Computed values

Formula, Space group, Case, Functional, Result, lab value
Ti3IrGa5, "P-62m, hexagonal", -, r²SCAN, density 8.04 g/cm³; cohesive energy 4.47 eV/atom; states at Fermi level 0.368 per eV per atom, -
Nb2O4BrCl, "Pmn2_1, orthorhombic", -, r²SCAN, density 4.37 g/cm³; energy above competing phases 14 meV/atom; cohesive energy 5.77 eV/atom, -
Zr3Ni, Cmcm, no spin, r²SCAN, density 6.89 g/cm³; cohesive energy 5.58 eV/atom; states at Fermi level 1.11 per eV per atom, -
YIrSb, Pnma, -, r²SCAN, density 10.51 g/cm³; energy above competing phases -19 meV/atom; cohesive energy 5.61 eV/atom; states at Fermi level 0.43 per eV per atom, -
HfIrSi, Pnma, -, r²SCAN, density 14.07 g/cm³; energy above competing phases -116 meV/atom; cohesive energy 7.21 eV/atom; states at Fermi level 0.58 per eV per atom, -
PrOS, "Cmce, orthorhombic", -, HSE, density 5.53 g/cm³; energy above competing phases 13 meV/atom, -
LaNi2Sn2, "P4/nmm, tetragonal", -, r²SCAN, density 8.07 g/cm³; energy above competing phases -14 meV/atom; cohesive energy 4.50 eV/atom; states at Fermi level 0.65 per eV per atom, -
LaRh3B2, "P6/mmm, hexagonal", -, GGA-PBE, density 9.41 g/cm³; cohesive energy 6.32 eV/atom; states at Fermi level 0.52 per eV per atom, -
LaBi2, "I4/mmm, tetragonal", -, r²SCAN+rVV10, density 8.33 g/cm³; energy above competing phases 172 meV/atom; cohesive energy 3.81 eV/atom; states at Fermi level 0.40 per eV per atom, -
rhombohedral Ba2BiSbO6, -, -, r²SCAN, density 7.39 g/cm³; energy above competing phases -42 meV/atom; cohesive energy 4.81 eV/atom, -
Tl2Cu2SiO4, C2/c, -, r²SCAN+rVV10, density 6.80 g/cm³; energy above competing phases 66 meV/atom; cohesive energy 4.65 eV/atom, -
MgIrPt2, "P4/mmm, tetragonal", -, r²SCAN, density 16.90 g/cm³; energy above competing phases 116 meV/atom; cohesive energy 5.47 eV/atom; states at Fermi level 0.76 per eV per atom, -
HfSnO4, "Cmmm, orthorhombic", -, r²SCAN, density 8.09 g/cm³; energy above competing phases 26 meV/atom; cohesive energy 6.31 eV/atom, -
chalcopyrite MgSiP2, "I-42d, tetragonal", -, r²SCAN, density 2.28 g/cm³; energy above competing phases -77 meV/atom; cohesive energy 3.81 eV/atom, "density = 2.3 g/cm³ (chalcopyrite, 298 K, X-ray)"
V3W2Si3, "P3, trigonal", -, r²SCAN, density 9.25 g/cm³; energy above competing phases 54 meV/atom; cohesive energy 5.92 eV/atom; states at Fermi level 0.58 per eV per atom, -
LaIrZnAs2, "P4/nmm, tetragonal", -, r²SCAN, density 9.20 g/cm³; energy above competing phases 150 meV/atom; cohesive energy 4.49 eV/atom; states at Fermi level 0.23 per eV per atom, -
PtIn, "P6/mmm, hexagonal", -, GGA-PBE, density 12.17 g/cm³; cohesive energy 4.42 eV/atom; states at Fermi level 0.28 per eV per atom, -
Ba(OH)Br, "Pnma, orthorhombic", -, r²SCAN+rVV10, density 4.60 g/cm³; energy above competing phases -41 meV/atom; cohesive energy 4.46 eV/atom, -
wurtzite LiCl, -, -, r²SCAN, density 1.72 g/cm³; energy above competing phases -2022 meV/atom, LiCl (Fm-3m): density = 2.1 g/cm³ (given as relative density)
NdCuOSe, "P4/nmm, tetragonal", -, r²SCAN, density 7.17 g/cm³; energy above competing phases -12 meV/atom, -
Hf2N2S, "P6_3/mmc, hexagonal", -, r²SCAN, density 9.75 g/cm³; energy above competing phases -143 meV/atom; cohesive energy 7.05 eV/atom, -
HfTaN2, R-3m, -, r²SCAN, density 14.53 g/cm³; energy above competing phases 197 meV/atom; cohesive energy 7.42 eV/atom; states at Fermi level 0.32 per eV per atom, -
MgAlBO4, Pnma, -, r²SCAN, density 3.46 g/cm³; energy above competing phases -12 meV/atom; cohesive energy 6.29 eV/atom, "density = 3.48 g/cm³ (sinhalite, single crystal, natural gem, some iron)"
Y2GeI2, "R-3m, rhombohedral", -, r²SCAN+rVV10, density 5.16 g/cm³; energy above competing phases -57 meV/atom; cohesive energy 4.58 eV/atom, -